Simulation summary

Compound & Symmetry & System & Method & Remark & Result \\
\hline
InGaPSb & R3m & - & PET-OMat-S (machine-learned potential) & metallic, and in good metals electrons carry most of the heat; the lattice part leaves out scattering by electrons, so may be too high & isotropic average of the lattice thermal conductivity tensor at 300 K 3.236 W/(m K); κ$_{L}$ perpendicular to c at 300 K 3.258 W/(m K); lattice thermal conductivity in the c direction at 300 K 3.193 W/(m K); Tr(κ$_{L}$)/3 at 300 K with zero isotopic mass variance 3.250 W/(m K) \\
WPt & #51 & - & DFT-HSE06 & - & theoretical energy gap 0.00 eV \\
RbLiPtF6 & P312 & - & SevenNet-0 (machine-learned potential) & - & wavenumber of the lowest-lying optical phonon at the Brillouin zone centre (negative if imaginary) 59.62 1/cm \\
TiVW$_{2}$ & #123 & - & DFT-PBEsol & - & wavenumber of the lowest-lying optical phonon at the Brillouin zone centre (negative if imaginary) 100.3 1/cm; ab-plane electron-phonon resistivity at 300 K 14.24 μΩ·cm; phonon resistivity ρ$_{ph}$ parallel to c at T = 300 K 16.35 μΩ·cm; λ$_{e}$-ph 0.813; mean free path l$_{e}$ of conduction electrons at 300 K 3.825 nm \\
Mo$_{5}$RuPtAl & #25 & - & DFT-PBEsol & - & lattice parameter along the a axis 4.892 Å; b-axis length 4.911 Å; lattice parameter c 4.945 Å; calculated density 11.22 g/cm³; avg. NN distance r$_{NN}$ 2.484 Å \\
Ca$_{2}$NI & #194 & - & mBEEF & - & atomic volume 23.4 Å^3/atom \\
Ta$_{4}$Cu$_{3}$ & #191 & - & DFT (LDA) & - & N(E) within ~0.4 eV of E$_{F}$ 0.785 states/eV per atom \\
In$_{4}$Al$_{3}$P$_{6}$Sb & #8 & - & optB88-vdW & doubtful: it includes the strain energy of another functional's geometry & enthalpy of formation -0.37 eV atom⁻¹ \\
Cu2ZnPbSe4 & I-42m & - & DFT-PBEsol & - & enthalpy of formation -0.29 eV atom⁻¹ \\
HfS$_{2}$ & #12 & - & PET-OMat-S+D3(BJ) (machine-learned potential) & - & enthalpy of formation -1.64 eV atom⁻¹ \\
TiPS & #129 & cell parameters taken from ZrPS & PBEsol+DMFT & - & theoretical energy gap 0.00 eV \\
TiPt$_{2}$Se$_{6}$ & #164 & - & r2SCAN+D3(BJ) & - & atomic volume 21.6 Å^3/atom \\
Rb$_{3}$TeF & #221 & - & DFT-PBEsol & - & wavenumber of the lowest-lying optical phonon at the Brillouin zone centre (negative if imaginary) 47.83 1/cm \\
TaNiGe & #187 & - & DFT-r2SCAN & - & calculated density 12.27 g/cm³; avg. NN distance r$_{NN}$ 2.477 Å; lattice parameter along the a axis 4.037 Å; lattice parameter c 2.993 Å; average distance from the Ge site to its 3 nearest neighbors 2.331 Å \\
K$_{2}$SrPb$_{2}$Se$_{4}$ & #12 & - & DFT-r2SCAN & - & enthalpy of formation -1.24 eV atom⁻¹ \\
MgHg4STe4 & I-4m2 & +0.75% biaxial strain in the (001) plane & N12 & - & atomic volume 33.0 Å^3/atom \\
RhPt$_{3}$B$_{4}$ & #21 & - & AM05 & doubtful: it includes the strain energy of another functional's geometry & enthalpy of mixing ΔH$_{mix}$ from the I4/mmm end members PtB and RhB -13.11 meV/atom \\
RbMgH$_{2}$F & #123 & - & DFT (LDA) & without LO-TO splitting & ω$_{max}$(Γ) 1169 1/cm \\
ordered BaSn$_{0.25}$Ge$_{0.75}$O$_{3}$ & #1 & - & DFT-r2SCAN & - & theoretical energy gap 3.53 eV \\
BaAgAu$_{2}$Zn & #119 & - & DFT-PBEsol & - & wavenumber of the lowest-lying optical phonon at the Brillouin zone centre (negative if imaginary) 40.08 1/cm \\
Rb$_{4}$Li$_{2}$BiSb & #38 & uniaxial strain ε = +3% along [001] & DFT-PBEsol & - & theoretical E$_{g}$^dir 0.678 eV \\
B7N4As3 & I-4m2 & - & DFT-PBEsol & - & G$_{VRH}$ 181.2 GPa; isotropic Young's modulus in the Voigt–Reuss–Hill (VRH) scheme 430.7 GPa; stiffness matrix element C11 451.6 GPa; stiffness matrix element C12 107.2 GPa; stiffness matrix element C13 125.2 GPa; stiffness matrix element C33 455.6 GPa \\
VMoPt$_{4}$ & #47 & - & DFT-r2SCAN & - & enthalpy of formation -0.49 eV atom⁻¹ \\
Au3Ag2Sn & R32 & - & r2SCAN+SOC & - & N(E) within ~0.2 eV of E$_{F}$ 0.238 states/eV per atom \\
SnGe$_{2}$Pb$_{2}$ & #44 & - & optPBE-vdW & - & atomic volume 34.4 Å^3/atom \\
IrAu$_{2}$ & #139 & - & optB88-vdW & - & theoretical energy gap 0.00 eV \\
SnPbGe3Si3 & Pm & +0.8% biaxial strain in the (001) plane & GFN1-xTB (tight binding) & - & wavenumber of the lowest-lying optical phonon at the Brillouin zone centre (negative if imaginary) -27.83 1/cm \\
LaTi$_{2}$InC & #123 & cell parameters taken from LaTi$_{2}$AlC & DFT-r2SCAN & doubtful: the cells may be in different spin or electronic states, so their differences needn't come from the stated change & N(E) within ~0.2 eV of E$_{F}$ 0.663 states/eV per atom \\
CdZn$_{6}$S$_{7}$ & #160 & shear strain of +1.8% between the [11$\bar{2}$0] and [0001] directions & PET-OMat-S (machine-learned potential) & - & E(ε) − E(0) 0.582 meV/atom; shear stress σ$_{s}$ 0.482 GPa \\
Hg8S5Te3 & P3m1 & - & DFT-r2SCAN & - & wavenumber of the lowest-lying optical phonon at the Brillouin zone centre (negative if imaginary) 11.68 1/cm \\
RbLiCd$_{3}$O$_{4}$ & #8 & uniaxial strain ε = +0.5% along [010] & DFT-r2SCAN & - & theoretical E$_{g}$^dir 1.223 eV \\
GaB4As3PSb & P1 & -2.4% uniaxial strain along [100], other dimensions held & TASK & - & theoretical E$_{g}$^dir 2.457 eV \\